Computed values

crystal, system, theory, remark, result
homogeneous gas reaction in which RhCl(CO) oxidatively adds HI to afford RhHClI(CO), -, ωB97M-V//ωB97X-D3(BJ), this method missed its lab check on transition metals' reaction enthalpies, reaction enthalpy at 298 K -115.6 kJ/mol; Gibbs energy of reaction at 100 °C and 1 bar -66.2 kJ/mol; Gibbs energy of reaction at 200 °C and 1 bar -52.8 kJ/mol; Gibbs energy of reaction at 300 °C and 1 bar -39.4 kJ/mol; Gibbs energy of reaction at 400 °C and 1 bar -26.1 kJ/mol
the gas-phase reaction AlHF2 → AlHF + F, -, ωB97M(2)//PBE0-D3(BJ), not checked against measurements, reaction enthalpy at 298 K 653.7 kJ/mol
gas-phase reaction WBr4 + H2 → WHBr3 + HBr, -, CCSD(T)//PBE0-D3(BJ), not checked against measurements, reaction enthalpy at 298 K 106.8 kJ/mol
gas-phase reaction Al(C2H5)2(dmap) → Al(C2H5)(dmap) + C2H5, dmap: 1-dimethylamino-2-propoxide, RPBE//PBE0-D3(BJ), not checked against measurements, reaction enthalpy at 298 K 275.5 kJ/mol
gas-phase reaction cod → cyclo[CH2CHCHCH2CHCHCHCH] + H2, "cod: 1,5-cyclooctadiene", rev-vdW-DF2//PBE0-D3(BJ), not checked against measurements, reaction enthalpy at 298 K 92.9 kJ/mol
the gas-phase oxidative addition Ru(cymene) + SiH2Cl2 → Ru(SiH2Cl)(cymene)Cl, cymene: p-cymene, PBE0-D3(BJ)//ωB97X-D3(BJ) (ωB97X-V for some structures), the same calculation in ωB97M-V missed its lab check on transition metals' reaction enthalpies, reaction enthalpy at 298 K -224.6 kJ/mol
gas-phase protolysis Mo(CH2CHCH2)Cp(CO)2 + N2H4 → Mo(CH2CHCH2)(NH2NH)(CO)2 + CpH, -, PBE0-D3(BJ)//ωB97X-D3(BJ), the same calculation in ωB97M-V missed its lab check on transition metals' reaction enthalpies, reaction enthalpy at 298 K 134.4 kJ/mol
gas-phase insertion pathway from SiH2Cl2 + SiCl2 to SiH2ClSiCl3, -, PBE0-D3(BJ)//ωB97X-D3(BJ), -, reaction enthalpy at 298 K -151.3 kJ/mol
gas-phase reaction Ru(C2H5)Cp(CO)2 + SiH(NH2)3 → RuHCp(CO)2 + Si(NH2)3(CH2CH3), second reactant: a molecular model of a hydride on nitride; surface modeled: silicon nitride, PBE0-D3(BJ)//ωB97X-D3(BJ), not checked against measurements, reaction enthalpy at 298 K -70.5 kJ/mol
gas-phase reaction In(acac)3 + H2O → In(OH)(acac)2 + Hacac, acac: acetylacetonato, PBE0-D3(BJ), not checked against measurements, reaction enthalpy at 298 K 74.8 kJ/mol; reaction entropy at 298 K and 1 bar 65 J/(mol K)
gas-phase reaction CH3CHNH → CH3CN + H2, -, ωB97M-V//PBE0-D3(BJ), not checked against measurements, reaction enthalpy at 298 K 41.6 kJ/mol
gas-phase reaction IrO2 → IrO + O, -, RPBE//PBE0-D3(BJ), not checked against measurements; spin-orbit coupling is treated only roughly, reaction enthalpy at 298 K 565.8 kJ/mol
gas-phase reaction Hf(NEtMe)4 + HF → HfF(NEtMe)3 + HNEtMe, -, ωB97M(2)//PBE0-D3(BJ), not checked against measurements, reaction enthalpy at 298 K -122.0 kJ/mol
gas-phase reaction SiMe2Cl2 + NH3 → SiMeCl2(NH2) + CH4, -, CCSD(T)//PBE0-D3(BJ), -, reaction enthalpy at 298 K -59.3 kJ/mol
gas-phase reaction Al(C2H5)3 → AlH(C2H5)2 + C2H4, -, PBE0-D3(BJ), the same calculation in ωB97M-V missed its lab check, reaction enthalpy at 298 K 134.3 kJ/mol; reaction entropy at 298 K and 1 bar 158 J/(mol K)
gas-phase reaction TaF5 + NH3 → TaF4(NH2) + HF, -, r²SCAN-D4//PBE0-D3(BJ), not checked against measurements, reaction enthalpy at 298 K 60.9 kJ/mol